Simulation summary

crystal; system; functional; vertical distance between the top and bottom atoms [Å]; average outward movement of the atoms coordinating the defect site [Å]; largest displacement of a host atom [Å]
CrMnSe₄; Mn_Cr⁰ defect in a sheet, 36-site supercell; r2SCAN; 2.973; -0.032; 0.034
AlSCl; V_S⁰ defect in a sheet, 36-site supercell; r2SCAN; 3.099; -0.170; 0.215